Task: estimate the r²SCAN result for a Ti dopant on a Mn site (TiMn) in MnB in I4_1/amd (1 out of 16).
Answer: substitution energy -0.4 eV

Task: estimate the r2SCAN+SOC result for a Hf dopant on a Ti site (HfTi) in ScTi2Al4 in I4/mmm (1 out of 8) (remark: doubtful: it includes the strain energy of another functional's geometry).
Answer: substitution energy 0.3 eV

Task: estimate the PET-OMat-S (machine-learned potential) result for a Bi dopant on a Te site (BiTe) (next to 4 Zn) in MgCdZn2Te4 in P3m1 (1 out of 16).
Answer: substitution energy 1.6 eV

Q: What does PET-MAD-S 1.6 (machine-learned potential) give for a Te dopant on a Sb site (TeSb) (site 2 of 2) in GaAl3P2Sb2 in Cm (1 out of 12)?
A: The substitution energy is -0.4 eV.

Q: What does rVV10 give for Ti substituting for Ge in Bi2Ge3O9 in P63/m (1 in 6)?
A: The substitution energy is -4.2 eV.

Q: What does mBEEF give for Pb substituting for In (next to 2 As and 2 P) in In2Ga4PAs5 in Cm (1 in 6) (remark: doubtful: it includes the strain energy of another functional's geometry)?
A: The substitution energy is 1.5 eV.

Q: What does LDA give for a Ge dopant on a Sn site (GeSn) in L12 Ni3Sn in Pm-3m (1 out of 8) (remark: doubtful: it includes the strain energy of another functional's geometry)?
A: The substitution energy is -0.4 eV.

Task: estimate the r²SCAN result for a Sn dopant on a Si site (SnSi) (site 2 of 2) in MgBeSi2P4 in I-4 (1 out of 10).
Answer: substitution energy 0.5 eV

Task: estimate the PBEsol result for a S dopant on an O site (SO) (5-fold site) in Mg6ZrO8 in Fm-3m (1 out of 32).
Answer: substitution energy 3.6 eV

Q: What does r²SCAN give for a Ga dopant on a Zn site (GaZn) in wurtzstannite Cu2ZnSnS4 (1 out of 4)?
A: The substitution energy is 1.0 eV.

Task: estimate the r²SCAN result for a Ta dopant on a Hf site (TaHf) (site 2 of 4) in Hf9TiIn2 in P4/mmm (1 out of 18).
Answer: substitution energy 0.5 eV

Task: estimate the mBEEF result for a Ta dopant on an Y site (TaY) in Mg7Y3Ru in P6_3/mmc (1 out of 12) (remark: doubtful: it includes the strain energy of another functional's geometry).
Answer: substitution energy 2.0 eV

Task: estimate the PBEsol result for a Si dopant on an In site (SiIn) in chalcopyrite InGaSb2 (1 out of 8) (remark: doubtful).
Answer: substitution energy 1.1 eV

Task: estimate the r2SCAN+rVV10 result for Fe substituting for Pt in 1T-PtS2 in P-3m1 (1 in 9).
Answer: substitution energy 0.6 eV

Q: What does PBEsol give for an Au dopant on a Mg site (AuMg) in MgHg3S4 in P-43m (1 out of 4)?
A: The substitution energy is 3.6 eV.

Q: What does LDA give for a Cd dopant on an Ag site (CdAg) (4-fold site) in Ag6GeSO8 in I4_1/amd (1 out of 12) (remark: doubtful: it includes the strain energy of another functional's geometry)?
A: The substitution energy is -1.2 eV.

Q: What does PBEsol give for an Au dopant on a Pt site (AuPt) (4-fold site) in Ca2Pt3PdAl4 in P-4m2 (1 out of 12)?
A: The substitution energy is 0.9 eV.

Task: estimate the PBEsol result for a Ti dopant on a Zr site (TiZr) in Zr2Pd9Cu in P4/mmm (1 out of 4).
Answer: substitution energy 0.7 eV

Task: estimate the PET-OMat-S (machine-learned potential) result for a Fe dopant on a Mn site (FeMn) in G-phase MnAl12 (1 out of 4).
Answer: substitution energy 0.2 eV

Q: What does PBEsol give for a Fe dopant on a Ti site (FeTi) (site 1 of 2) in HfTi2NbN4 in P4mm (1 out of 8)?
A: The substitution energy is 3.9 eV.

Task: estimate the HSE06 result for a P dopant on a S site (PS) in UOS in P4/nmm (1 out of 8) (remark: doubtful: it includes the strain energy of another functional's geometry).
Answer: substitution energy 3.1 eV

Task: estimate the PBEsol result for a Ba dopant on a K site (BaK) in K2Sc2As2O in I4/mmm (1 out of 10).
Answer: substitution energy -1.3 eV

Q: What does HSE06 give for a Mo dopant on a W site (MoW) (site 4 of 4) in W2SSe3 in P3m1 (1 out of 12) (remark: doubtful: it includes the strain energy of another functional's geometry)?
A: The substitution energy is -0.4 eV.

Q: What does HSE06 give for Al substituting for Si (4-fold site) in SrRuSi3 in I4mm (1 in 27)?
A: The substitution energy is 0.1 eV.